Computed values

Rh(C2H4)2(acac) adsorbed on Rh(111) precovered with 10.2 H per nm², 1.57 nm² cell, acac: acetylacetonate / r2SCAN+rVV10//rev-vdW-DF2 (remark: the same calculation in rev-vdW-DF2 missed its lab check on clean surfaces; the slab's lower magnetic state isn't used) / adsorption energy ΔE_ads (exothermic negative): -2.75 eV
ordered Hf0.5Zr0.5O2 in Pc, #7, H–C complex (H_i–C_O), on the O site with 2 Hf + 1 Zr neighbours at a mean 2.11 Å, net spin 1 μB at charge 0 and 0 μB at charge -1, in a metastable form at charge -1 / HISS (remark: one charge is never the lowest (negative U); such values missed their lab check) / emission FWHM at 0 K for electron capture in charge state 0: 0.53 eV
HCHO* → HCO* + H* on Mo(110) precovered with 12.5 CO/nm², 1.12 nm² cell / RPBE//rev-vdW-DF2 (remark: the barrier may be too high, as the path starts above the reactants' lowest state) / reverse barrier height, E_b,rev, from products at infinite separation on the surface: 0.73 eV / transition-state destabilization relative to the clean surface, both energies referenced to the gas (positive = less stable): 2.43 eV
surface reaction CH3C(O)O(ads) + O(ads) → CH2C(O)O(ads) + OH(ads) on Pt(111) / harmonic transition-state theory on rev-vdW-DF2 (remark: this method missed its lab check on barriers) / log10 of the forward rate constant in s⁻¹ at 200 °C, per site at unit coverages: -5.5 / log10 of the forward rate constant in s⁻¹ at 300 °C, per site at unit coverages: -2.5 / log10 of the forward rate constant in s⁻¹ at 400 °C, per site at unit coverages: -0.3 / 300 °C reverse rate constant per site at unit coverages, log10(k/s⁻¹): 3.8
corundum (alumina), Zn–Hf complex (Zn_Al–Hf_Al), in its lowest form at each charge / DD-r2SCAN (remark: not checked against measurements) / defect relaxation volume in charge state +1 at E_F = E_VBM: 15.7 Å3 / trace of the relaxation volume tensor for q = +1, E_F at the CBM: 23.8 Å3
the gas-phase protolysis TiCpCl3 + HBr → TiCpBrCl2 + HCl / transition-state theory with Eckart tunneling on PBE0-D3(BJ)//ωB97X-D3(BJ) (remark: the same calculation in ωB97M-V missed its lab check on rates) / decadic logarithm of the reaction rate constant in cm³ per molecule per second at 100 °C in the high-pressure limit: -21.0 / decadic logarithm of the reaction rate constant in cm³ per molecule per second at 200 °C in the high-pressure limit: -19.6 / decadic logarithm of the reaction rate constant in cm³ per molecule per second at 300 °C in the high-pressure limit: -18.6 / decadic logarithm of the reaction rate constant in cm³ per molecule per second at 400 °C in the high-pressure limit: -17.9
N at the Σ7 (321)[-111] symmetric tilt grain boundary in bcc W, interstitial, 2.66 solute atoms per nm² / r2SCAN meta-GGA / minimum N-W distance: 2.04 angstrom / Bader charge on the nitrogen solute: -1.52 e / Δδ_n (normal expansion, relative to clean GB): 0.08 angstrom
monolayer GeTe (SnS type), in a form with no polar shift, on its own relaxed lattice / DFT (PBEsol) (remark: not checked against measurements; the gap closes, so it's sensitive to the k-mesh) / ΔE vs. the polar structure: 8.58 meV per 4-atom cell